Calculated properties

At the r2SCAN meta-GGA level, cleavage through a sheet of Hf on Cu sites in the (100) plane of Cu (Fm-3m) (3.92 Hf per nm² or 1 per 4 primitive cells of the plane, neutral cell, cut between atomic planes 1.79 Å apart) shows a normal traction T_n at rigid opening δ = 0.25 Å of 17.5 GPa, a normal traction T_n at rigid opening δ = 0.45 Å of 22.8 GPa, a normal traction T_n at rigid opening δ = 0.61 Å of 23.8 GPa, a normal traction T_n at rigid opening δ = 0.65 Å of 23.8 GPa, a normal traction T_n at rigid opening δ = 0.9 Å of 21.8 GPa and a normal traction T_n at rigid opening δ = 1.4 Å of 13.9 GPa.
At the r2SCAN meta-GGA level, brittle cleavage along a (0001) sheet of Sn solutes occupying Ru lattice sites in Ru (P63/mmc, No. 194) (tin sheet concentration 3.95/nm², equivalent to 1 in every 4 primitive planar cells, neutral supercell, split at an interlayer distance of 2.13 Å) (remark: r2SCAN probably overstates the clean faces' magnetism) shows a normal traction T_n at rigid opening δ = 0.25 Å of 27.4 GPa, a normal traction T_n at rigid opening δ = 0.45 Å of 32.8 GPa, a normal traction T_n at rigid opening δ = 0.49 Å of 33.0 GPa, a normal traction T_n at rigid opening δ = 0.65 Å of 31.7 GPa, a normal traction T_n at rigid opening δ = 0.9 Å of 27.3 GPa and a normal traction T_n at rigid opening δ = 1.4 Å of 16.4 GPa.